| Crystal | Symmetry | Method | Remark | Formation energy from the elements [eV atom⁻¹] | observed |
|---|---|---|---|---|---|
| CoNi2B3 | Amm2 | LDA | doubtful: it includes the strain energy of another functional's geometry | -0.35 | - |
| P5Cl2 | No. 166 | PBE+D3(BJ) | - | 0.08 | - |
| Hf2CN | No. 123 | PET-OMat-S (machine-learned potential) | - | -1.47 | - |
| VScAs2Cl2 | No. 6 | PBE | doubtful: it includes the strain energy of another functional's geometry | -0.88 | - |
| NbAlCr2Te6 | No. 146 | PBE | doubtful: it includes the strain energy of another functional's geometry | -0.24 | - |
| FeB-type HfSi | - | PBEsol | - | -0.90 | formation enthalpy -142.26 kJ/mol |
| PbCdSTe | No. 160 | r²SCAN | - | -0.53 | - |
| Mn2LiSe4 | No. 227 | LDA | doubtful: it includes the strain energy of another functional's geometry | -0.44 | - |